We ran r2SCAN+rVV10 on the reaction NH2* → NH* + H* (ligand's decomposition on a metal; following NH3 → NH2* + H) on bare Pt(111) facet (in-plane supercell area 1.07 nm²) (remark: its electronic state is in doubt) and found that its Bader charge of the reacting N atom at the transition state is -0.90 e and its Bader charge of the reacting H atom at the transition state is 0.18 e.
When the reaction NH3(g) → NH2* + H* (dissociative adsorption; NH2 goes to the In rest atom and H to the In adatom) at an adatom and the nearest rest atom (bare In and bare In) on clean InN(0001)-(2×2) with In adatoms (in-plane supercell area 1.30 nm²) is calculated with r2SCAN+rVV10, the Bader charge of the reacting N atom at the transition state is -1.19 e and the Bader charge of the reacting H atom at the transition state is -0.15 e.
When the reaction NH3(g) → NH2* + H* (dissociative adsorption) at two neighbouring top atoms (bare C and bare C) on (111) surface of diamond covered with hydrogen except at the reaction site (in-plane supercell area 0.88 nm²) is calculated with r2SCAN+rVV10 (remark: its electronic state is in doubt), the Bader charge of the reacting N atom at the transition state is -0.90 e and the Bader charge of the reacting H atom at the transition state is 0.23 e.